Cs8Cr3TeO16 (No. 6) by r2SCAN+U -> ΔHf -1.98 eV per atom
GeMoO5 (No. 85) by r2SCAN+rVV10 -> volume 12.0 Å3/atom
Ni2Ga2Si (P3m1), (10-10) surface, no spin by DFT (r2SCAN) -> E_surf 1.34 J/m^2
GaAlS3(0001) slab (No. 164) by r2SCAN+rVV10 -> E_surf 0.13 J/m^2
CaCdHf2O6 (No. 148) by hybrid DFT (HSE06) -> ΔHf -3.02 eV per atom
ThCo4Pb (No. 119) by DFT (r2SCAN) -> shear elastic modulus 37 GPa, Young's modulus E 99 GPa
tetragonal spinel Zn2GeO4 by G0W0 with spin-orbit coupling -> theoretical bandgap 4.33 eV [lab value: Zn2GeO4 (willemite, R-3): band gap 4.6 eV]
ZnMoN2 (No. 194) by DFT (r2SCAN) -> mass per unit volume 7.95 g cm⁻³, E_compound − E_competing phases 29 meV atom⁻¹, E_coh 4.57 eV per atom
CsCe12O24 (P2/m) by DFT (r2SCAN) -> ΔHf -3.60 eV per atom
CdSiAs2 (No. 33), face: (1 0 0) by a search for surface states (r2SCAN) -> theoretical energy range of the band gap covered by surface states 0.05 eV, theoretical energy by which filled surface states extend into the bandgap 0.00 eV, theoretical band gap narrowing due to unoccupied surface states 0.05 eV
Ti6Hg2C5 (P63/mmc), (0001) surface by r2SCAN+rVV10 -> work function 4.62 eV
Ba4Mg3Al4O12 (No. 139) by DFT (r2SCAN) -> net spin moment 0.00 μB per atom